With hybrid DFT (HSE06), we obtain for Sr$_2$CaTi$_3$O$_9$ (space group P4/mmm) an electronic permittivity of 5.05, a refractive index of 2.25, a birefringence of 0.000, a reflectance below the gap of 0.147 and an electronic polarisability of 24.2 Å³ per formula unit.
Calculations on n-type conduction in Cu$_3$TaTe$_3$Se (space group R3m) with HSE06 with spin–orbit coupling yield a highest power factor over relaxation time (300 K) of 14 ×10¹⁰ W/(m K² s), a highest power factor over relaxation time (600 K) of 28 ×10¹⁰ W/(m K² s) and a highest power factor over relaxation time (900 K) of 36 ×10¹⁰ W/(m K² s).
Calculations on BiInSe$_2$ (space group C2/m) with r2SCAN+rVV10 yield a nearest neighbours (In–Se) of 2.69 Å and a nearest neighbours (Bi–Se) of 2.80 Å.
With DFT (r2SCAN), we obtain for InB4O7 (space group Pmn21) (at 300 K) a frequency below which heat is carried (50%) of 226 cm-1 and a frequency below which heat is carried (90%) of 540 cm-1.
Calculations on mobile holes (h⁺) in SmSF (space group P4/nmm) with hybrid DFT (HSE06) yield a highest power factor over relaxation time (300 K) of 17 ×10¹⁰ W/(m K² s), a highest power factor over relaxation time (600 K) of 35 ×10¹⁰ W/(m K² s) and a highest power factor over relaxation time (900 K) of 57 ×10¹⁰ W/(m K² s).
With DFT (r2SCAN), we obtain for RbK2Gd(PO4)2 (space group P-3m1) (remark: has imaginary modes) a most imaginary phonon frequency of -48 cm-1, a highest phonon frequency of 1198 cm-1 and a highest longitudinal phonon frequency at gamma of 1194 cm-1.
Calculations on mobile holes (h⁺) in cinnabar-type mercuric oxide with PBEsol on HSE06 bands with spin–orbit coupling yield a density of states mass of all valleys at 300 K of 3.8 m_e, an effective density of states at 300 K of 18 ×10¹⁹ per cm³, a modelled Seebeck coefficient at 1e18 per cm3 at 300 K of 630 μV/K, a modelled highest power factor at 300 K of 6.9 μW/(cm K²), an electronic permittivity of 5.40 and a static permittivity of 11.3.
Calculations on triclinic bikitaite (LiAlSi$_2$O$_6$·H$_2$O) with DFT (r2SCAN) (remark: signs depend on the cell's orientation) yield a piezoelectric stress coefficient (e31) of -0.04 C/m², a piezoelectric stress coefficient (e32) of 0.13 C/m², a piezoelectric stress coefficient (e33) of -0.02 C/m², a piezoelectric stress coefficient (e34) of -0.02 C/m², a piezoelectric stress coefficient (e35) of -0.04 C/m² and a piezoelectric stress coefficient (e36) of 0.10 C/m².
Calculations on CuScS$_2$ (space group P3m1) with DFT (r2SCAN) yield a percent change of axes for 1 percent of volume (a) of 0.33 and a percent change of axes for 1 percent of volume (c) of 0.34.
Calculations on Ba$_6$ZrS$_8$ (space group Fm-3m) (temperature: 600 K) with r2SCAN+rVV10 yield a cubic forces at classical thermal displacements percent of harmonic of 27, a four phonon percent of heat carrying phonons scattering of 9 and a tunnelling percent of conductivity of 14.
Calculations on β-CsBiS$_2$ with r2SCAN and r2SCAN+rVV10 yield a static dielectric constant of 15.8.
Calculations on electrons in delafossite YCuO2 (space group R-3m) with r2SCAN with spin–orbit coupling yield a highest power factor over relaxation time (300 K) of 12 ×10¹⁰ W/(m K² s), a highest power factor over relaxation time (600 K) of 37 ×10¹⁰ W/(m K² s) and a highest power factor over relaxation time (900 K) of 66 ×10¹⁰ W/(m K² s).
Calculations on holes in Ag3InAl2Se6 (space group I-4) with r2SCAN with spin–orbit coupling (remark: The undoped crystal's own electrons and holes change the coefficient by 10 μV/K or more up to 10¹⁸ per cm³ at 900 K, and the second set's often at heavier doping and lower temperature too. Those values hang on the gap, and on giving electrons and holes the same relaxation time. r2SCAN usually makes a gap too narrow. HSE06 gives these bands a gap of 1.75 eV) yield a highest power factor over relaxation time (300 K) of 8.8 ×10¹⁰ W/(m K² s), a highest power factor over relaxation time (600 K) of 18 ×10¹⁰ W/(m K² s) and a highest power factor over relaxation time (900 K) of 22 ×10¹⁰ W/(m K² s).
With r2SCAN+U, we obtain for CaMnSnO$_4$ (space group Imma) a rms displacement at 298 K (Ca, a) of 0.087 Å, a rms displacement at 298 K (Ca, b) of 0.087 Å, a rms displacement at 298 K (Ca, c) of 0.080 Å, a rms displacement at 298 K (Mn, a) of 0.086 Å, a rms displacement at 298 K (Mn, b) of 0.090 Å and a rms displacement at 298 K (Mn, c) of 0.091 Å.
With DFT (r2SCAN), we obtain for Ca$_5$N$_2$S$_2$ (space group C2/m) an electron Frohlich coupling of 1.41, an electron polaron binding of 69 meV, an electron polaron mass of 0.51 m_e, a hole Frohlich coupling of 3.24, a hole polaron binding of 161 meV and a hole polaron mass of 4.2 m_e.
Calculations on BaMgSnTe$_3$ (space group P2$_1$/m) with r2SCAN and r2SCAN+rVV10 yield a highest polar longitudinal frequency of 293 cm-1.